Computed values

According to r2SCAN molecular dynamics, the recoil ejection of I from the surface of clean Cu(111) + 4.6 I/nm² (kick along the outward normal to the I atom, which has 3 I-Cu bonds to the surface and is outermost, 0.66 nm² cell at 0 K, one trajectory after a recoil of 3.092 eV) has a kinetic energy of the I along the normal (at 24.76 fs) of 2.60 eV, a kinetic energy of the I along the normal (at 53.92 fs) of 1.82 eV, a kinetic energy of the I along the normal (at 88.66 fs) of 1.18 eV, a kinetic energy of the I along the normal (at 124.53 fs) of 0.77 eV, a kinetic energy of the I along the normal (at 178.34 fs) of 0.46 eV and a kinetic energy of the I along the normal (at 250.08 fs) of 0.28 eV.